r2SCAN+rVV10 run on PbSnSeTe [P4/nmm], -0.75% equibiaxial strain in (001) finished: E_strained − E_unstrained = 1.554 meV atom⁻¹, mean biaxial stress (tension positive) = -1.083 GPa
PET-OMat-S (machine-learned potential) run on CuPt12Re3 [P4/mmm], [001], [100] shear strain component = +3% finished: E_strained − E_unstrained = 4.583 meV atom⁻¹, tangential stress = 3.189 GPa